Calculations on Au2BaGeSe2S2 (C2) with r2SCAN+rVV10 yield an effective mass mn* for electrons 8° away from the c axis of 0.29 m₀, an effective mass of electrons at an angle of 8° to the normal of the (100) plane of 0.38 m₀ and an effective electron mass in the b direction of 0.43 m₀.

Calculations on Ba2BO3I (P-3m1) with r2SCAN meta-GGA yield an electron eff. mass (ab plane) of 0.45 m₀ and an effective electron mass in the c direction of 0.60 m₀.

Calculations on BaFe2P2O8 (P3121) with r2SCAN+U yield an electron eff. mass (ab plane) of 0.77 m₀ and an effective electron mass in the c direction of 2.5 m₀.

Calculations on Cu6La2CaBa3O13 (Cm) with r2SCAN meta-GGA yield an electron effective mass along a of 0.64 m₀ and an effective electron mass in the b direction of 0.77 m₀.

Calculations on La5NaSe8 (I-4) with r2SCAN+rVV10 yield an electron eff. mass (ab plane) of 0.67 m₀ and an effective electron mass in the c direction of 1.1 m₀.

Calculations on Ga2CaO4 (Pbcm) with r2SCAN meta-GGA yield an effective electron mass in the c direction of 0.30 m₀, an electron effective mass along a of 0.34 m₀ and an effective electron mass in the b direction of 0.36 m₀.

Calculations on C38H36 (P-1) with r2SCAN+rVV10 yield an electron effective mass along a of 2.9 m₀ and an effective mass of electrons (4° from the normal to the a–c plane) of 22 m₀.

With r2SCAN+U, we obtain for CoW3(PO4)6 (R3) an electron eff. mass (ab plane) of 3.5 m₀ and an effective electron mass in the c direction of 3.2 m₀.

Calculations on Sn2MnBaF8 (P-1) with r2SCAN+U+rVV10 yield an effective mass mn* for electrons 3° away from the c axis of 0.57 m₀, an effective mass of electrons at an angle of 2° to the normal of the (100) plane of 1.5 m₀ and a conduction-band effective mass at 3° to the b direction of 2.2 m₀.

With r2SCAN meta-GGA, we obtain for SnMnSr (P4/nmm) an electron eff. mass (ab plane) of 0.25 m₀ and an effective electron mass in the c direction of 1.6 m₀.

Calculations on C12H12N2O4S2 (C2/c) with r2SCAN+rVV10 yield an effective electron mass in the b direction of 2.4 m₀, an electron effective mass perpendicular to the ab plane of 3.9 m₀ and an electron effective mass along a of 31 m₀.

With r2SCAN meta-GGA, we obtain for Bi2Dy4S9 (Pnma) an effective electron mass in the b direction of 0.46 m₀, an effective electron mass in the c direction of 0.82 m₀ and an electron effective mass along a of 1.8 m₀.

With r2SCAN meta-GGA, we obtain for AlSmSrO4 (I4mm) an electron eff. mass (ab plane) of 0.50 m₀ and an effective electron mass in the c direction of 0.72 m₀.

With r2SCAN meta-GGA, we obtain for CuCaO2 (C2/m) an effective electron mass in the b direction of 4.1 m₀ and an electron effective mass along a direction 12° from the reciprocal axis c* of 16 m₀.

Calculations on ZrPr2S5 (Pnma) with r2SCAN meta-GGA yield an effective electron mass in the b direction of 0.50 m₀, an electron effective mass along a of 0.74 m₀ and an effective electron mass in the c direction of 0.83 m₀.

With r2SCAN meta-GGA, we obtain for HgScC2O6 (P-1) an electron mass 4° off the a-axis of 3.8 m₀, an electron effective mass at 10° from [011] of 12 m₀ and an electron effective mass at 13° from [01−1] of 15 m₀.